DFT results

r²SCAN+U run on Ni2Rh2O5 (P1) finished: magnetization M = 0.00 Bohr magnetons per atom
r²SCAN+rVV10 run on NiVTeS3 (P-1) finished: magnetization M = 0.20 Bohr magnetons per atom
r²SCAN run on Mg2NbN3 (C2/m) finished: magnetization M = 0.00 Bohr magnetons per atom
r²SCAN run on Cu2CoSiTe4 (I-42m) finished: magnetization M = 0.00 Bohr magnetons per atom
r²SCAN run on WFe2Co9Ga4 (P4/mmm) finished: magnetization M = 1.18 Bohr magnetons per atom
r²SCAN run on Ba2Al2Te5 (Pc) finished: magnetization M = 0.00 Bohr magnetons per atom
r²SCAN run on Hf6Zr2C (Pmn21) finished: magnetization M = 0.00 Bohr magnetons per atom
r²SCAN run on Hf6Ge (P21/c) finished: magnetization M = 0.00 Bohr magnetons per atom
r²SCAN+U run on Nb2VO5 (Cmcm) finished: magnetization M = 0.62 Bohr magnetons per atom
r²SCAN run on PdInF5 (C2) finished: magnetization M = 0.00 Bohr magnetons per atom
r²SCAN run on Mg3CrN4 (Pmn21) finished: magnetization M = 0.00 Bohr magnetons per atom
r²SCAN+rVV10 run on Mg2MoSe3 (P-1) finished: magnetization M = 0.00 Bohr magnetons per atom
HSE run on Li4Mn(PO4)P (P-421m) finished: magnetization M = 0.00 Bohr magnetons per atom
r²SCAN+rVV10 run on KNaAg2Te2 (C2/m) finished: magnetization M = 0.00 Bohr magnetons per atom
r²SCAN+rVV10 run on CON2S2 (C2/c) finished: magnetization M = 0.00 Bohr magnetons per atom
r²SCAN run on V3W5Cu2 (P21/m) (remark: the magnetic order is undecided) finished: magnetization M = 0.04 Bohr magnetons per atom
r²SCAN+rVV10 run on RuPoBr6 (P-1) (remark: the magnetic order is undecided) finished: magnetization M = 0.06 Bohr magnetons per atom
r²SCAN+rVV10 run on Sc2S5 (P-1) finished: magnetization M = 0.00 Bohr magnetons per atom
r²SCAN run on AgF2 (Immm) finished: magnetization M = 0.00 Bohr magnetons per atom
r²SCAN+rVV10 run on LaCoThS5 (Cc) (remark: the magnetic order is undecided) finished: magnetization M = 0.00 Bohr magnetons per atom
r²SCAN run on calcium metaborate (CaB2O4) (P63) finished: magnetization M = 0.00 Bohr magnetons per atom
r²SCAN run on YNi2C2 (P4/nmm) (remark: the magnetic order is undecided) finished: magnetization M = 0.02 Bohr magnetons per atom
r²SCAN+rVV10 run on Rh2RuTe6 (Pbca) finished: magnetization M = 0.00 Bohr magnetons per atom
r²SCAN+rVV10 run on AlVSeS3 (P3m1) (remark: the magnetic order is undecided) finished: magnetization M = 0.15 Bohr magnetons per atom